formula, symmetry, case, theory, result
Sc2HfNiCu2Al3, Amm2, +3.6% biaxial strain in the (001) plane, PET-OMat-S (machine-learned potential), "energy relative to the unstrained cell 20.86 meV/atom; mean in-plane stress, positive in tension 5.307 GPa"
hexagonal Ni₇Ge, "P6̄m2, hexagonal", "biaxial ε∥ = +2.4%, (0001) plane", PBEsol+DMFT, largest lasting moment of a d shell in the paramagnet 0.338 μB; largest instantaneous moment of a d shell 1.042 μB; mass enhancement of the quasiparticles 2.030
spinel ZnGa₂O₄, "Fd3̄m, cubic", +1.6% strain applied along the [001] axis, DFT (PBEsol), "energy relative to the unstrained cell 0.995 meV/atom; uniaxial stress, positive in tension 2.303 GPa"
hexagonal CsLuTe₂, "P6₃/mmc, hexagonal", -, CAM-B3LYP+SOC, computed smallest direct gap 4.880 eV; shear modulus (Hill average) 17.82 GPa; Young's modulus (Hill average) 44.42 GPa; elastic constant C11 52.99 GPa; elastic constant C12 17.50 GPa; elastic constant C13 16.34 GPa